Simulation summary

| crystal | symmetry | system | functional | remark | result |
|---|---|---|---|---|---|
| diffusion of the Ni vacancy along the Σ5 (210)[001] symmetric tilt grain boundary in CsCl-type NiAl | - | - | RPBE | not checked against measurements | migration barrier (along [001]) 0.30 eV; migration barrier (along [1-20]) 1.79 eV; migration barrier in the easiest direction minus the bulk's -2.08 eV; migration barrier in the easiest direction minus the bulk's, plus the segregation energy -2.13 eV |
| cristobalite-like GeSe2 | I-42d | Hf on Ge's site, in the growth that favours it most, with chemical potentials relative to the elements of -3.79 eV for Hf and -0.06 eV for Ge | r2SCAN+rVV10 with HSE06 band edges | the defect may not keep this charge in a larger cell; not checked against measurements | formation energy with Fermi level at valence band top (charge -3) 7.92 eV |
| amorphous HfO2 with 6.7 OH per nm² | - | surface Hf atom (bonded to 6 O, and to Cl of the adsorbate; 3.1 Å below the adsorbate-free surface's top heavy atom) beside the adsorbed product of the step O-H* + HfCl4 → O-HfCl3* + HCl, coverage 0.84 per nm² | HSE06 ΔSCF on r2SCAN+rVV10 geometries | its lab check passed, but had no case like this; one small patch, and a learned potential made the glass; its calibration, in a metal, may not carry over; the product may have lower forms; less sure for a transition metal in a compound | core-level Hf 4f7/2 binding energy (from the vacuum level of the adsorbate-free surface, calibrated to one measured line) 21.07 eV |
| gaseous MoO2ClI | - | name: chloroiododioxomolybdenum | PBE0-D3(BJ)//ωB97X-D3(BJ) | not checked against measurements; includes a large, rough spin-orbit shift | adiabatic ionization energy 10.10 eV |
| BH2OC(CH3)(CHC(CH3)(O)) adsorbed on the Ni (111) facet | - | - | rev-vdW-DF2 | this method missed its lab check on binding energies | harmonic free energy of adsorption at 10 Pa (200 °C) -0.10 eV; harmonic free energy of adsorption at 10 Pa (300 °C) 0.21 eV; harmonic free energy of adsorption at 10 Pa (400 °C) 0.51 eV |
| Nb3Ga2 | P4/mbm | r2SCAN structure | r2SCAN + Boltzmann transport with a constant mean free path | this method missed its lab check; so anisotropic that a polycrystal's value can lie far from the mean | apparent carrier density from the size of the mean Hall coefficient at 295 K 2.15 ×10²² cm⁻³; Hall mobility at 295 K per nm of mean free path 1.62 cm²/(V s) |
| cubic SrTiO3 | Pm-3m | Y on Sr's site | DD-RSH-CAM | this method missed its lab check | transition level above valence band (+1/0) 3.98 eV; transition level below conduction band (+1/0) 0.29 eV |
| wurtzite ZnS alloyed with Cd at 25% of the cation sites | - | zero stress, one Zn36Cd12S48 special quasirandom structure (SQS) | PBEsol | not checked against measurements | longitudinal sound speed along c at open circuit 5.47 km/s |
| oxygen vacancy in Ru(0001)/amorphous HfO2/Ru(0001) capacitor stack | - | in amorphous HfO2, 3.3 Å from the outermost electrode layer at interface 1, site with 3 Hf nearest neighbours, areal density 10.5×10¹³ cm⁻² | HSE06 | one site in one model; run without spin; not checked against measurements | formation energy at the electrode's Fermi level (against O2 molecules) 5.22 eV; scavenging energy to move this site's O into the electrode (negative if favourable) (between the electrode's inner atoms) 6.29 eV; energy to move this site's O to the nearer interface (negative if favourable) 1.73 eV |
| Pb2ZrTiO6 | R3m | C on Zr's site | HSE06 | this charge state isn't settled | distance from the C atom to its nearest neighbour, O (charge +2) 1.27 Å; displacement of the C atom from the lattice site (charge +2) 1.02 Å; distance from the C atom to its nearest neighbour, O (charge 0) 1.28 Å; displacement of the C atom from the lattice site (charge 0) 0.94 Å; distance from the C atom to its nearest neighbour, O (charge -2) 1.27 Å; displacement of the C atom from the lattice site (charge -2) 0.53 Å |
| amorphous HfO2 on amorphous SiO2 | - | O atom (bonded to 3 Hf at 1.99 to 2.07 Å; 3.7 Å from the defect's centre; 3.3 Å into the amorphous HfO2 from the interface) at an O vacancy (charge 0; 5.5 Å into the amorphous HfO2 from the interface) in a stack | PBEsol ΔSCF on HSE06 geometries | atoms' shifts narrowly missed their lab check; one small model of the interface | core-level O 1s binding-energy shift (relative to the mean line inside the amorphous HfO2 without the defect) -0.33 eV; initial-state part of the O 1s shift (relative to the mean line inside the amorphous HfO2 without the defect) -0.35 eV; final-state (screening) part of the O 1s shift (relative to the mean line inside the amorphous HfO2 without the defect) 0.02 eV |
| hafnium zirconate (HfZrO4) | Pc | H-H pair (H_{i}–H_{i}), polar orthorhombic phase, Hf and Zr in alternate (001) planes, charge 0, C1 symmetry, local vibrational mode: the highest of 4, mainly a stretch of H-H | r2SCAN | the neighbours' giving way would lower it by roughly 1% | anharmonic fundamental wavenumber (along this mode alone) 3941 cm-1; anharmonic first-overtone wavenumber 7632 cm-1; anharmonic fundamental wavenumber (with D in place of both H) 2840 cm-1; anharmonic H/D wavenumber ratio 1.388; anharmonic change of the wavenumber (from the harmonic one) -5.9 % |
| alpha-quartz silicon(IV) oxide | P3221 | Cr dopant on a Si site (Cr_{Si}), charge -2, spin 2, about C2 symmetry, nucleus: Si with 4 O at 1.55 to 1.65 Å, 3.12 Å from the atom with the most spin, mean of 2 alike | HSE06 | the isotropic part lacks core polarization | principal ²⁹Si hyperfine value (smallest in size) -2.86 MHz; principal ²⁹Si hyperfine value (middle in size) -3.26 MHz; principal ²⁹Si hyperfine value (largest in size) -4.71 MHz |
| N_Si in free-standing monolayer WSi2N4 | - | - | rev-vdW-DF2 | a further charge may be stable | most stable charge with Fermi level in mid gap -1 e |
| amorphous In-Ga-Zn oxide (In:Ga:Zn = 2:1:2) | - | O atom (bonded to 2 In, 1 Ga and 1 Zn; 3.57 Å from the defect) at interstitial H (charge +1; as a hydroxyl; nearest metals Zn at 2.4 Å, In at 2.5 Å, Ga at 2.5 Å, Ga at 2.5 Å and Zn at 2.6 Å) | HSE06 on r2SCAN geometries | such values missed their lab check; a learned potential made the glass; the sign means little, as η is near 1 | quadrupole coupling C_Q of ¹⁷O -2.38 MHz |
| clean Ir(111) | - | Cl atom (bonded to 3 Ir of the surface) of the adsorbed product of the step MoO2Cl2 → MoO2Cl* + Cl*, adsorbed at an areal density of 0.98/nm² | r2SCAN+rVV10 | the product may have lower forms | shortest bond length Cl-Ir (to the surface) 2.46 Å; longest bond length Cl-Ir (to the surface) 2.51 Å; height above the adsorbate-free surface's top heavy atom 1.9 Å |
| SnS-type GeS monolayer | - | +4% armchair strain, transverse lattice parameter fixed, optimized from a polar starting geometry | HSE06 on r2SCAN+rVV10 geometries | not checked against measurements | in-plane 2D polarization 559 pC/m; effective charge of a metal atom over its polar displacement 3.8 e |
| formation of [Zn(C3H2O4)2(H2O)]²⁻ from [Zn(C3H2O4)(H2O)4] and C3H2O4²⁻ with release of 3 H2O in aqueous solution | - | ligand, in any protonation state: malonate | ωB97M-V/SMD//B3LYP-D4 with no outer waters | this method missed its lab check; the method's mean absolute error on like measurements is 8.1 log units | log10 of the binding constant at 25 °C 10.7; standard Gibbs energy of reaction at 25 °C -61.2 kJ/mol |
| amorphous Si3N4 slab terminated by NH2 (4.3 nm⁻²) and NH (4.3 nm⁻²) | - | surface N atom (bonded to 2 H and Si, and to C of the adsorbate; 1.1 Å below the adsorbate-free surface's top heavy atom) beside reacted benzaldehyde (inserted into a surface Si-N bond), adsorbed at an areal density of 0.86/nm² | r2SCAN on r2SCAN+rVV10 geometries | one small patch, and a learned potential made the glass; the surface is metastable, as it has a lower form; other products may be lower | Bader charge of N (ground state) -1.27 e; Bader charge of N (with the core hole, counting its charge) -1.26 e |
| the gas-phase dissociative ionization e⁻ + GeH2(NMe2)2 → GeH(NMe2)2⁺ + H + 2 e⁻ | - | - | r2SCAN-D4//ωB97X-D3(BJ) | not checked against measurements | thermochemical threshold energy at 0 K 9.16 eV |
| reaction Rh(chd)* → Rh* + chd* on Rh(211) | - | chd: 1,3-cyclohexadiene | rev-vdW-DF2 | this method puts whole depositions too far uphill | reaction energy (each species adsorbed separately) -0.05 eV |
| zinc blende Al0.67Sc0.33N with Ge on 12.5% of the cation sites and compensating vacancies on 4.17% of the cation sites | - | stress-free, one quasi-random Al24Sc16Ge6N48 cell | r2SCAN+rVV10 | - | volume per cation site 23.55 Å³ |
| clean, flat face-centered cubic Cu(331) surface | - | primitive surface unit cell | r2SCAN + Boltzmann transport | this method missed its lab check | diffuseness 1 - p of electron scattering (share of drift momentum lost, 0 if specular) 0.337; added resistivity times thickness per surface of a thick film (averaged over current directions) 4.29 μΩ cm nm; added resistivity times thickness per surface of a thick film (current along [1-10]) 1.48 μΩ cm nm; added resistivity times thickness per surface of a thick film (current along [11-6]) 7.10 μΩ cm nm; diffuseness 1 - p of electron scattering (share of drift momentum lost, 0 if specular) (before relaxation) 0.339; added resistivity times thickness per surface of a thick film (if it were fully diffuse) 12.72 μΩ cm nm |
| polar orthorhombic (Pca21) ZrO2 with Ca on 3.12% of the cation sites and compensating vacancies on 1.56% of the O sites | - | clamped to the polar phase's (001) plane at +3% biaxial strain, in its own lowest orientation, one quasi-random Zr31CaO63 cell | HSE06 on r2SCAN+rVV10 geometries | not checked against measurements | highest filled level relative to the polar Pca21 film's (aligned at the anions) -0.02 eV; lowest empty level relative to the polar Pca21 film's (aligned at the anions) 0.06 eV |
| indium gallium zinc oxide (InGaZnO4) | P2/m | vacancy-vacancy pair (V_{O}–V_{Ga}), Ga and Zn ordered in rows, charge 0, spin 1/2, on the O site with 2 Ga and 2 Zn at a mean 1.99 Å, about C1 symmetry, nucleus: O with 1 Ga at 1.88 Å and 1 Zn at 1.99 Å, with the most spin | PBEsol on HSE06 geometries | - | isotropic ¹⁷O hyperfine coupling a -21.0 MHz; axial ¹⁷O hyperfine coupling b (A∥ = a + 2b) -77.3 MHz; quadrupole coupling eQVzz/h of ¹⁷O -7.11 MHz; net spin on the atom (in its Voronoi cell) 0.519 electrons |
| isolated neutral Re–Pb atom pair | - | most stable electronic state found, E = 0 for the dissociated atoms | scalar-relativistic r2SCAN | not checked against measurements | interaction energy (1 Å apart) 355.9 eV; interaction energy (1.1 Å apart) 228.3 eV |
| the reaction Mo(NH)F5* → MoF5* + NH* on Mo/N-terminated β-Mo2N(001) | - | - | optB88-vdW//rev-vdW-DF2 | the same calculation in rev-vdW-DF2 missed its lab check | activation barrier from the adsorbed reactant 0.27 eV |
| Hf on Ga's site near the interface of amorphous Al2O3 on amorphous InGaZnO4 | - | 3.8 Å into the amorphous InGaZnO4 from interface 1 | r2SCAN | one site in one model; shallow levels aren't counted; includes a wider rearrangement of the stack | stable charge across the gap of amorphous InGaZnO4 1 e |
| germanium (Ge) | - | vacancy-B pair (V_{Ge}–B_{Ge}), at the measured lattice, charge 0, spin 1/2, about Cs symmetry, nucleus: Ge with 4 Ge at 2.45 to 2.46 Å, 6.26 Å from the atom with the most spin, mean of 2 alike | HSE06 | sensitive to the k-mesh; rough, as it's sensitive to the k-mesh; the isotropic part lacks core polarization | principal ⁷³Ge hyperfine value (smallest in size) -6.83 MHz; principal ⁷³Ge hyperfine value (middle in size) -7.04 MHz; principal ⁷³Ge hyperfine value (largest in size) -9.84 MHz |
| gas-phase ligand-exchange reaction RhCl(CO)2 + AlH(CH3)2 → RhH(CO)2 + Al(CH3)2Cl | - | - | transition-state theory with Eckart tunneling on ωB97M-V//ωB97X-D3(BJ) | not checked against measurements; in ωB97M-V at 300 °C it's limited by collisions, so only an upper bound; overstated, as the saddle lies below the reactants; the pair may be trapped as a complex | log10 of the rate constant in cm³ molecule⁻¹ s⁻¹ (100 °C, high-pressure limit) -9.5; log10 of the rate constant in cm³ molecule⁻¹ s⁻¹ (200 °C, high-pressure limit) -9.4; log10 of the rate constant in cm³ molecule⁻¹ s⁻¹ (300 °C, high-pressure limit) -9.4; log10 of the rate constant in cm³ molecule⁻¹ s⁻¹ (400 °C, high-pressure limit) -9.4 |
| metal-to-metal interface of bcc W(110) with an interfacial B dose of 7 × 10¹⁴ at/cm² | - | bottom-to-top order, close-packed directions parallel | RPBE | the same calculation in r2SCAN missed its lab check; an idealized interface; the parted faces rebuild | work of separation (at the weakest cut) 5.42 J/m² |
| polar orthorhombic (Pca21) ZrO2 with Y on 12.5% of the cation sites and compensating vacancies on 3.12% of the O sites | - | (111) film at 0% biaxial strain, one quasi-random Zr28Y4O62 cell, single domain, axis 1 the long one and 3 along the polarization as counted from fluorite | r2SCAN | not checked against measurements; a more distorted form of the stress-free polar phase is lower | piezoelectric constant e33 -0.74 C/m²; piezoelectric constant e31 -0.58 C/m²; piezoelectric constant e32 -1.15 C/m²; piezoelectric constant e15 -0.02 C/m²; piezoelectric constant e24 0.78 C/m² |